First-principles data

Compound & Symmetry & Method & ⟨ε$_2$^inter⟩ (800–2500 nm) \\
\hline
RhRu$_4$Sc$_5$ & P4/mmm, #123 & r2SCAN & 12 \\